First-principles data

ZrSe2, sheet | PBE | maximum phonon frequency at Γ (simulation cell) 250.9 cm^-1
cubic InP (space group No. 216) | LDA | maximum phonon frequency at Γ (simulation cell) 327.1 cm^-1
HfS₂Si₂Zr (space group No. 74) | PBE | maximum phonon frequency at Γ (simulation cell) 405.0 cm^-1 | ΔE_mix vs. P4/nmm ZrSiS and P4/nmm HfSiS -0.185 meV/atom
AsGa₃InPSb₂ (space group No. 8) | PBEsol | maximum phonon frequency at Γ (simulation cell) 320.8 cm^-1 | ΔE_mix vs. Cm InGa₃As₂Sb₂ and Cm InGa₃P₂Sb₂ 8.772 meV/atom